formula, system, functional, remark, transition level above valence band of monoclinic HfO2 (0/-1) [eV]
an O vacancy with added F near the interface of monoclinic HfO2(001) on amorphous SiO2, 0.5 Å into the monoclinic HfO2 from interface 2, HSE06, one site in one model; a metastable level; includes a wider rearrangement of the stack; this method missed its lab check, 3.78